DFT results

Crystal, Space group, Method, Remark, Result
SnYO₂F, P4/nmm, r2SCAN, -, V/N 15.2 Å^3/atom
W₂ZnSrNa₈N₈(001) surface, C2, r2SCAN, perhaps lowered by a distortion, surface energy σ 0.79 J m⁻²